{"formula": "ZnTe:Ag,S ([Ag] = 10^19.1 cm⁻³, [S] = 10^20.7 cm⁻³) grown at 1000 °C with anion share 1", "xc": "VASP (PBEsol)", "log10 of the holes per cm³": 19.58, "acceptor level [eV]": 0.0579, "log10 of the compensating charge per cm³": 15.32, "supersaturation [eV]": -0.0171}
{"formula": "Ge, doped with 10^20.41 cm⁻³ Ga and 10^20 cm⁻³ Sn, grown at 750 °C", "xc": "HSE (25% exact exchange in Si, 33% in Ge) defect energies in mass action", "log10 of the holes per cm³": 20.41, "log10 of the solubility per cm³": 20.60}
{"formula": "magnesium-doped GaSb with a dopant concentration of 10^18.95 cm⁻³, grown at 600 °C and anion share 0.5", "xc": "HSE (33% exact exchange) defect energies in mass action", "log10 of the holes per cm³": 18.95, "log10 of the compensating charge per cm³": 13.29, "supersaturation [eV]": -0.145}
{"formula": "zinc-doped CuI with a dopant concentration of 10^19.5 cm⁻³, grown at 350 °C and anion share 0.6", "xc": "VASP (PBEsol with hybrid band edges)", "log10 of the holes per cm³": 18.90, "acceptor level [eV]": 0.150}
{"formula": "ZnTe with 11% ZnSe, doped with 10^17.62 cm⁻³ P, grown at 1000 °C with anion share 0.31", "xc": "HSE (33% exact exchange) defect energies with mass action", "log10 of the holes per cm³": 17.38, "log10 of the solubility per cm³": 19.42, "supersaturation [eV]": -0.881}
{"formula": "4H polytype of SiC containing 10^19.3 Al dopant atoms/cm³ after growth at 1350 °C in a 10^−1 bar hydrogen ambient with anion share 0.6", "xc": "VASP (PBEsol)", "remark": "hydrogen from H2 or its compound with the anion, whichever gives it the lower chemical potential", "log10 of the holes per cm³": 18.54, "acceptor level [eV]": 0.160, "log10 of the compensating charge per cm³": 14.04, "supersaturation [eV]": -0.226}
{"formula": "silicon containing 10^17.5 boron atoms per cm³ and grown at 720 °C", "xc": "VASP (PBEsol with hybrid band edges)", "log10 of the holes per cm³": 17.47, "log10 of the solubility per cm³": 18.83, "supersaturation [eV]": -0.395}
{"formula": "niobium-doped WS2 with a dopant concentration of 10^20.7 cm⁻³, grown at 1000 °C and anion share 0.85", "xc": "HSE06 defect energies with mass action", "log10 of the holes per cm³": 20.70, "log10 of the solubility per cm³": 20.61, "supersaturation [eV]": 0.0622}
{"formula": "germanium containing 10^19.9 gallium atoms per cm³ and grown at 850 °C", "xc": "HSE (25% exact exchange in Si, 33% in Ge) defect energies with mass action", "log10 of the holes per cm³": 19.90, "log10 of the solubility per cm³": 20.68, "supersaturation [eV]": -0.523}
{"formula": "beryllium-doped GaSb with a dopant concentration of 10^20.04 cm⁻³, grown at 700 °C and anion share 1", "xc": "HSE (33% exact exchange) defect energies in mass action", "log10 of the holes per cm³": 20.03, "log10 of the solubility per cm³": 20.14, "supersaturation [eV]": -0.0494}
{"formula": "zinc-doped AlSb with a dopant concentration of 10^20.15 cm⁻³, grown at 900 °C and anion share 0.67", "xc": "VASP (PBEsol with hybrid band edges)", "log10 of the holes per cm³": 20.01, "acceptor level [eV]": 0.0335, "supersaturation [eV]": 0.0159}
{"formula": "SnS, doped with 10^18.9 cm⁻³ K, grown at 475 °C with anion share 1", "xc": "VASP (PBEsol with hybrid band edges)", "log10 of the holes per cm³": 19.27, "acceptor level [eV]": 0.00140, "log10 of the compensating charge per cm³": 12.58, "supersaturation [eV]": -0.128}
{"formula": "niobium-doped WSe2 with a dopant concentration of 10^20.65 cm⁻³, grown at 1100 °C and anion share 0.6", "xc": "HSE06 defect energies in mass action", "log10 of the holes per cm³": 20.65, "supersaturation [eV]": -0.260}
{"formula": "BAs–BP alloy (15% BP) doped with Be to 10^19.25 cm⁻³ and grown at 900 °C at anion share 0.15", "xc": "Our DFT code (r2SCAN)", "log10 of the holes per cm³": 19.25, "acceptor level [eV]": 0.0503, "log10 of the solubility per cm³": 19.45, "supersaturation [eV]": -0.0930}
{"formula": "silver-doped SnSe with a dopant concentration of 10^19.1 cm⁻³, grown at 700 °C and anion share 1", "xc": "HSE (33% exact exchange) defect energies in mass action", "log10 of the holes per cm³": 19.85, "log10 of the compensating charge per cm³": 16.33, "supersaturation [eV]": -0.196}
{"formula": "SiGe:B (5% Ge, N_B = 10^20.7 cm⁻³, T_growth = 900 °C)", "xc": "VASP (PBEsol with hybrid band edges)", "log10 of the holes per cm³": 20.68, "log10 of the solubility per cm³": 19.35, "supersaturation [eV]": 0.682}
{"formula": "Ge with 10% Si, doped with 10^19.5 cm⁻³ Ga, grown at 600 °C", "xc": "Our DFT code (r2SCAN)", "log10 of the holes per cm³": 19.50, "acceptor level [eV]": 0.0116, "log10 of the solubility per cm³": 20.71, "supersaturation [eV]": -0.582}
{"formula": "solid solution of 20 mol% GaP in GaAs, Be-doped at a level of 10^19.22 cm⁻³, grown under hydrogen (10^−1 bar, 650 °C, anion share 0.57) and thermally annealed at 550 °C", "xc": "VASP (PBEsol with hybrid band edges)", "log10 of the holes per cm³": 19.17, "acceptor level [eV]": 0.0240, "supersaturation [eV]": -0.116}
{"formula": "magnesium-doped GaSe with a dopant concentration of 10^17.45 cm⁻³, grown at 750 °C and anion share 1", "xc": "Our DFT code (r2SCAN)", "log10 of the holes per cm³": 16.95, "log10 of the solubility per cm³": 16.40, "supersaturation [eV]": 0.289}
{"formula": "magnesium-doped GaAs with a dopant concentration of 10^18.5 cm⁻³, grown at 875 °C and anion share 0.5", "xc": "VASP (PBEsol)", "log10 of the holes per cm³": 18.50, "log10 of the solubility per cm³": 19.74, "supersaturation [eV]": -0.456}
{"formula": "WS2–MoS2 alloy (5% MoS2) doped with Nb to 10^20.46 cm⁻³ and grown at 960 °C at anion share 0.85", "xc": "Our DFT code (r2SCAN)", "log10 of the holes per cm³": 20.46, "supersaturation [eV]": -0.229}
{"formula": "zinc-doped GaP with a dopant concentration of 10^19.6 cm⁻³, annealed at 500 °C after growth at 1000 °C, an anion share of 0.2 and a hydrogen partial pressure of 10^−2 bar", "xc": "VASP (PBEsol with hybrid band edges)", "log10 of the holes per cm³": 19.20, "log10 of the compensating charge per cm³": 18.97, "supersaturation [eV]": 0.0364}
{"formula": "CuInSe2, doped with 10^17.2 cm⁻³ Zn, grown at 600 °C with anion share 0.4 and copper share 0.8", "xc": "VASP (PBEsol with hybrid band edges)", "log10 of the holes per cm³": 4.292, "acceptor level [eV]": 0.0546, "supersaturation [eV]": -0.710}
{"formula": "solid solution of 36 mol% MgTe in ZnTe, P-doped at a level of 10^18.5 cm⁻³, grown under hydrogen (10^−1 bar, 750 °C, anion share 0.6) and thermally annealed at 450 °C", "xc": "VASP (PBEsol with hybrid band edges)", "log10 of the holes per cm³": 17.26, "supersaturation [eV]": 0.264}
{"formula": "InAs–GaAs alloy (47% GaAs) doped with Be to 10^18.55 cm⁻³ and grown at 900 °C at anion share 0.7", "xc": "Our DFT code (r2SCAN)", "log10 of the holes per cm³": 18.55, "acceptor level [eV]": 0.0173, "supersaturation [eV]": -0.672}
{"formula": "WSe2–WS2 alloy (35% WS2) doped with Ta to 10^19 cm⁻³ and grown at 900 °C at anion share 0.6", "xc": "VASP (PBEsol with hybrid band edges)", "log10 of the holes per cm³": 17.89, "supersaturation [eV]": -0.840}
{"formula": "phosphorus-doped MoTe2 with a dopant concentration of 10^18 cm⁻³, grown at 650 °C and anion share 0.3", "xc": "VASP (PBEsol)", "log10 of the holes per cm³": 16.60, "acceptor level [eV]": 0.265, "supersaturation [eV]": 0.398}
{"formula": "AlSb with 28% GaSb, doped with 10^19.35 cm⁻³ Zn, grown at 700 °C with anion share 0.4 and 10^−1 bar of hydrogen, annealed at 450 °C", "xc": "Our DFT code (r2SCAN)", "log10 of the holes per cm³": 19.35, "log10 of the compensating charge per cm³": 12.63, "supersaturation [eV]": -0.467}
{"formula": "MoS2 with 10% WS2, doped with 10^20.2 cm⁻³ Ta, grown at 1100 °C with anion share 0.75 and 10^−2 bar of hydrogen, annealed at 500 °C", "xc": "HSE06 defect energies with mass action", "remark": "hydrogen from H2 or its compound with the anion, whichever gives it the lower chemical potential", "log10 of the holes per cm³": 19.25, "log10 of the solubility per cm³": 20.78, "supersaturation [eV]": -0.569}
{"formula": "GaAs–AlAs alloy (25% AlAs) doped with Cd to 10^16.1 cm⁻³ and grown at 875 °C at anion share 0.5", "xc": "VASP (PBEsol with hybrid band edges)", "log10 of the holes per cm³": 16.09, "supersaturation [eV]": -0.970}
{"formula": "lithium-doped SnSe with a dopant concentration of 10^20.3 cm⁻³, grown at 600 °C and anion share 1", "xc": "Our DFT code (r2SCAN)", "log10 of the holes per cm³": 20.39, "acceptor level [eV]": 0.000865, "log10 of the compensating charge per cm³": 15.71, "log10 of the solubility per cm³": 20.26, "supersaturation [eV]": 0.0115}
{"formula": "phosphorus-doped ZnTe with a dopant concentration of 10^19.8 cm⁻³, grown at 700 °C and anion share 0.6", "xc": "VASP (PBEsol with hybrid band edges)", "log10 of the holes per cm³": 19.79, "acceptor level [eV]": 0.0447, "log10 of the compensating charge per cm³": 17.96, "supersaturation [eV]": 0.621}